First-principles data

## amorphous InZnO_x (In/Zn = 1/2), O atom (bonded to 1 In and 3 Zn; 2.90 Å from the defect) at an O vacancy (charge 0; the missing O was bonded to 4 Zn; nearest metals Zn at 1.6 Å, Zn at 1.7 Å, Zn at 1.8 Å, Zn at 2.4 Å and Zn at 3.4 Å)
LAK on r2SCAN geometries results
remark: such values missed their lab check; a learned potential made the glass
oxygen-17 quadrupolar coupling C_Q: 1.89 MHz

## amorphous GaZnO_x (Ga/Zn = 2/1), O atom (bonded to 2 Ga and 1 Zn at 1.86 to 2.12 Å), pristine structure from quench run 7
HSE06 on r2SCAN geometries results
remark: such values missed their lab check; a learned potential made the glass
oxygen-17 quadrupolar coupling C_Q: 4.50 MHz

## amorphous In-Ga-Zn oxide (In:Ga:Zn = 2:3:1), O atom (neighbours Ga at 1.83 Å (which has 4 O), In at 2.12 Å (4 O), In at 2.13 Å (4 O); 2.69 Å from the defect) at an O vacancy (charge 0; the missing O was bonded to 3 In; nearest metals In at 1.4 Å, In at 2.1 Å, In at 2.2 Å, Ga at 3.1 Å and Zn at 3.3 Å)
LAK on r2SCAN geometries results
remark: such values missed their lab check; a learned potential made the glass
oxygen-17 quadrupolar coupling C_Q: 4.91 MHz
EFG asymmetry parameter η: 0.64

## amorphous In-Ga-Zn oxide (In:Ga:Zn = 3:2:1), O atom (bonded to 3 In and 1 Ga at 2.05 to 2.20 Å), defect-free, quenched sample 7
r²SCAN results
remark: such values missed their lab check; a learned potential made the glass
oxygen-17 quadrupolar coupling C_Q: -1.99 MHz
EFG asymmetry parameter η: 0.32